Calculated properties

AlNi₄Ge₃ (space group Im3̄m, No. 229)
functional: RPA@r2SCAN
mixing energy relative to NiAl and NiGe in the Pm3̄m structure: -4.701 meV/atom

Al₃Ni₄Ge (space group Im3̄m, No. 229)
functional: RPA@r2SCAN
mixing energy relative to NiAl and NiGe in the Pm3̄m structure: -38.36 meV/atom